First-principles data

The recoil ejection of H from the surface of initially clean asymmetric-dimer Si(100)-p(2×2) with HCl added to a coverage of 1.7 × 10¹⁴ cm⁻² (PKA: H with 1 H–Si bond to the surface, depth from topmost atom: 0.51 Å, E_PKA = 3.706 eV, direction: outward normal, cell: 1.18 nm², temperature: 0 K, one trajectory) was studied in r2SCAN molecular dynamics, where its kinetic energy of H along the surface normal at t = 2.14 fs equals 2.60 eV, its kinetic energy of H along the surface normal at t = 4.94 fs equals 1.17 eV, its kinetic energy of H along the surface normal at t = 9.17 fs equals 0.51 eV and its kinetic energy of H along the surface normal at t = 15.19 fs equals 0.25 eV.